First-principles data

DFT-PBE gives tetragonal CaRbAs [P4/nmm] a cell volume per atom of 35.7 Å³/atom.

DFT-r2SCAN gives cubic Ni2RbN [Fd-3m] a ΔE_f of 0.05 eV/atom.

DFT-HSE06 predicts that monoclinic ordered PbHf0.5Ti0.5O3 [Cm] has a ΔE_f of -2.46 eV/atom.

optB86b-vdW gives orthorhombic gold(III) oxide chloride (AuOCl) [Pmmn] a net magnetization of 0.00 Bohr magnetons per atom.